DFT results

Formula  Space group  System  Functional  Remark  Result
GaCuHf2  Fm-3m  (110) slab, 6.9 Å thick layer  GGA-PBEsol  -  γ_surf 1.9 J m⁻²
Pd3Se2  Cmcm  (100) slab, 5.4 Å thick layer  HISS  -  calculated energy band gap 0.0 eV
ZnY2O4  C2/m  Hf replacing Y (site 2 of 2), site fraction 1/8  HSE06  -  a-axis length 13.15 Å; lattice parameter b 3.576 Å; c-axis length 9.551 Å; average of the 7 shortest interatomic distances from the doping site 2.195 Å; volume change per atom -2.472 %
TaTiGe  P31m  neutral Ge-site vacancy (9-fold site), supercell of 27 atoms  r²SCAN  -  mean radial displacement of the defect's first coordination shell (positive outward) -0.046 Å; max. displacement of host atoms 0.306 Å
AlAgPdHf  F-43m  (110) slab, 13.6 Å thick layer  HSE06  -  average DOS within approximately ±0.2 eV of the Fermi level 0.422 states/eV per atom
Sn2HfS5Se  Cm  -  HSE06+D3  -  crystal density 5.051 g/cm³; avg. NN distance rNN 2.558 Å; a-axis length 13.78 Å; lattice parameter b 3.660 Å; c-axis length 8.925 Å; β (conventional cell) 106.8 °
Co3Si  I4/mmm  (100) slab, 7.1 Å thick layer  PET-OMat-S (machine-learned potential)  -  γ_surf 2.4 J m⁻²
Pd3Ti3GeSi2  Imm2  -  HSE06  -  calculated energy band gap 1.1 eV
CoAuNa2O4  Amm2  (010) slab, 3.6 Å thick layer  r²SCAN  not the ground state  avg. NN distance rNN 1.944 Å; slab thickness between the outermost nuclei 1.530 Å; shortest interatomic distance d_min 1.817 Å
PbSr2Ge2  Cmmm  (100) slab, 8.1 Å thick layer  v2-sregTM  -  average DOS within approximately ±0.2 eV of the Fermi level 0.724 states/eV per atom
GdB2 (gadolinium diboride)  -  (11-20) surface slab, approximately 8 Å thick, with Hf on the outermost Gd sites  HISS  -  calculated energy band gap 0.0 eV
Sn2CaS3  I4/mmm  -  LDA  doubtful: the gap is so narrow that the bands may be inverted  conduction-band effective mass 0.09 m_e
Ni2Ru2Mo  I4mm  (110) slab, 7.4 Å thick layer  GGA-PBEsol  -  E_vac − EF 4.9 eV
La4Ni4Ge2AsP  Imm2  -  r²SCAN  -  atomic volume 21 Å^3/atom
Pd4Ag3  Immm  -  LDA  -  average DOS within approximately ±0.4 eV of the Fermi level 0.961 states/eV per atom
SnAg2BeTe4  I-42m  Pb replacing Ag, site fraction 1/8  r²SCAN  doubtful: the average over energy may be far from the value at the Fermi level itself, and can even change the other way  average DOS within approximately ±0.4 eV of the Fermi level 0.223 states/eV per atom